First-principles data

r²SCAN predicts that BaAl₄O₇ (space group #62) has a volume per atom of 13.5 Å³/atom. r²SCAN gives the 119Sn nuclear gamma resonance (NGR) spectrum of GdTi₆Sn₄ (space group #166) a mean isomer shift δ with respect to CaSnO₃ or SnO₂ of 1.71 mm/s. r2SCAN+rVV10 predicts that Y₂S (space group #164) has a n(Y 4d) per atom summed over filled states of 2.1, an E_F-referenced center of mass of the occupied Y 4d partial DOS of -2.39 eV, a n(S 3p) per atom summed over filled states of 4.6 and an E_F-referenced center of mass of the occupied S 3p partial DOS of -5.46 eV. r2SCAN shifted to the HSE06 gap gives Na₆Zn(SO₄)₄·2H₂O (space group #2) a principal refractive index at 589 nm (13° from b) of 1.54, a 589 nm refractive index along an indicatrix axis inclined at 34° to a of 1.55 and a refractive index at 589 nm at 42° to the c axis of 1.56. r²SCAN predicts that Ac₂MgHfO₆ (space group #14) has a formation energy from the elements of -3.63 eV/atom. r²SCAN predicts that La6FeRh2 (space group P21/c) has a ρ × λ (worst axis) of 37.5 ×10⁻¹⁶ Ω m². r²SCAN gives LaCu₂SiP (space group #107) a volume-normalised absorption cross-section of a small spherical particle in water over 400–700 nm of 12 μm²/μm³ and a volume-normalised absorption cross-section of a small spherical particle in water over 700–1350 nm of 5.3 μm²/μm³. r²SCAN gives Ti₅Ir₆Al (space group #71) a net magnetic moment μ of 0.00 μ_B/atom.